Simulation summary

With PET-MAD-S 1.6 (machine-learned potential), we obtain for As2 Mo2 P1 in Imm2 an incompressibility of 136 GPa.
Calculations on a (0 1 0)-oriented Al2 In3 N1 P4 surface in Cm (t$_{film}$ = 5.9 Å) with PBEsol yield an ionization potential of 5.39 eV.